First-principles data

Calculations on the (100) surface of BaAu2 [I41/amd] (8.9 Å film) with DFT (PBEsol) yield a surface energy of 0.74 J/m².
With HSE06 hybrid DFT, we obtain for Mg2GaAl2 [P2/m] a density of states N(E) averaged over approximately E_F ± 0.2 eV of 0.339 states/eV per atom.
Calculations on orthorhombic ordered CuInSe₀.₂₅S₁.₇₅ [Imm2, No. 44] with HSE06 hybrid DFT (remark: doubtful: it includes the strain energy of another functional's geometry) yield a mixing enthalpy with respect to P4̄m2 CuInS₂ and P4̄m2 CuInSe₂ of 4.016 meV/atom.
With r2SCAN meta-GGA, we obtain for a neutral Mg monovacancy (V_Mg) in monoclinic ordered MgIn₀.₅Al₁.₅O₄ [C2/m, No. 12] (28-atom supercell) an average outward displacement of the defect's nearest neighbors of 0.161 Å and a maximum host-atom displacement of 0.267 Å.
Calculations on the (010) surface of MnCo2 [Cmcm] (12.7 Å film) with DFT (PBEsol) (remark: doubtful) yield a net magnetic moment μ of 0.38 Bohr magnetons per atom.
With PBEsol+DMFT, we obtain for Se substituting for P (Se_P) in tetragonal LaCo₂SiP [I4mm, No. 107] (1 out of 5) a highest long-lived on-site d-electron moment in the paramagnetic (PM) phase of 0.401 μB and a maximum short-time (τ = 0) d-shell moment of 1.407 μB.
Calculations on rhombohedral RhAl₃S₆ [R3̄, No. 148] with SevenNet-l3i5+D3(BJ) (machine-learned potential) yield a lowest zone-center optical phonon frequency (negative if imaginary) of 126.2 1/cm.
With r2SCAN meta-GGA, we obtain for the (110) surface of tetragonal RuPt₅Pd₄ [P4/mmm, No. 123] (7.7 Å thick layer) a calculated band gap of 0.00 eV.
Calculations on Cr substituting for Ti in rock-salt TiN [Fm-3m] (1 in 16) with DFT (PBEsol) yield a density of states N(E) averaged over approximately E_F ± 0.4 eV of 0.424 states/eV per atom, a spin polarisation near the Fermi level of 5.53 % and a largest single-site spin moment (m_max) of 1.859 μB.
Calculations on the (100) surface of tetragonal FrCdP [P4/nmm, No. 129] (9.0 Å thick layer) with r2SCAN meta-GGA yield an electron affinity of 2.33 eV.
Calculations on orthorhombic TaV₂Pt [Ama2, No. 40] with SCAN+rVV10 (remark: doubtful: it includes the strain energy of another functional's geometry) yield a mixing enthalpy with respect to Pm3̄n V₃Pt and Pm3̄n Ta₃Pt of 27.32 meV/atom.
Calculations on the (001) surface of orthorhombic ZrAg₄ [Immm, No. 71] (21.8 Å thick layer) with EAM (force field) yield a surface energy of 0.91 J/m².
Calculations on trigonal YAgS₂ [P3m1, No. 156] with DFT-LDA yield a reciprocal of the direction-averaged inverse hole effective mass of 0.530 m0.
Calculations on monoclinic Ti₃RhIr₈ [P2/m, No. 10] with HSE12s yield a calculated band gap of 0.00 eV.
Calculations on the (10-10) surface of Fe3Sn [P63/mmc] (4.6 Å film) with DFT (PBEsol) yield a net magnetic moment μ of 1.76 Bohr magnetons per atom.
With HSE06 hybrid DFT, we obtain for orthorhombic ordered PdPtSi₀.₅Ge₀.₅ [Imma, No. 74] a volume per atom of 15.4 Å^3/atom.
With HSE06 hybrid DFT, we obtain for neutral Ga on the P site (Ga_P) (site 3 of 6) in monoclinic ordered In₀.₅Ga₀.₅P₀.₇₅As₀.₂₅ [Pm, No. 6] (32-atom supercell) (remark: doubtful) a total spin moment per cell of 0.500 μB and a largest single-site spin moment (m_max) of 0.079 μB.
Calculations on the (010) surface of Ge3O4 [Pbam] (20.9 Å film) with HSE06 hybrid DFT yield a surface energy of 0.31 J/m².
Calculations on Co substituting for Pt (Co_Pt) in tetragonal PdPtGe [I4̄m2, No. 119] (Co doping level: 25%) with PBEsol+DMFT yield a highest long-lived on-site d-electron moment in the paramagnetic (PM) phase of 0.170 μB and a maximum short-time (τ = 0) d-shell moment of 1.420 μB.
With HSE06 hybrid DFT, we obtain for a neutral Ni-on-Fe antisite in Hf3Fe2Ni [P4/mmm] (24-atom cell, from the pure elements) (remark: doubtful: it includes the strain energy of another functional's geometry) an E_form of -0.92 eV.
Calculations on trigonal Ni₇Cu₂ [P3̄1m, No. 162] with PBEsol+DMFT yield a highest long-lived on-site d-electron moment in the paramagnetic (PM) phase of 0.333 μB and a maximum short-time (τ = 0) d-shell moment of 1.027 μB.
Calculations on orthorhombic CaNb₁₁Au₄ [Immm, No. 71] (dopants on nearby sites) with DFT (PBEsol) yield a density of states N(E) averaged over approximately E_F ± 0.4 eV of 1.038 states/eV per atom and a pair interaction energy (negative = attractive) of -0.471 eV.
Calculations on the (11-20) surface of Ni2CuAl4 [R3m] (6.9 Å film) with vdW-DF2 (remark: doubtful: it includes the strain energy of another functional's geometry) yield a surface energy of 0.87 J/m².
With DFT (PBEsol), we obtain for a (100) surface slab of Rb₂CdF₂Cl₂ (about 9 Å thick, orientation given in the ordered crystal's axes, with copper in place of the outermost cadmium) an electron affinity of 5.23 eV.